DFT results

Calculations on In on Al's site in α-Al2O3 (R-3c) (charge -1, spin 1/2, about C3 symmetry, nucleus: Al with 6 O at 1.82 to 1.99 Å, 3.74 Å from the atom with the most spin, mean of 3 alike) with DD-PBE0 on HSE06 geometries (remark: this charge is never the stable one; the isotropic part lacks core polarization) yield an isotropic hyperfine parameter a for ²⁷Al of 4.73 MHz and a ²⁷Al dipolar hyperfine coupling b (A_∥ = a_iso + 2b) of 0.22 MHz.
With r²SCAN on HSE06 geometries, we obtain for phosphorus at the aluminum position in wurtzite AlN (charge +1, spin 1/2, about Cs symmetry, nucleus: Al with 4 N at 1.87 to 1.98 Å, 2.86 Å from the atom with the most spin, mean of 2 alike) (remark: this charge is never the stable one; the isotropic part lacks core polarization) an isotropic hyperfine parameter a for ²⁷Al of -9.74 MHz and a ²⁷Al dipolar hyperfine coupling b (A_∥ = a_iso + 2b) of 2.61 MHz.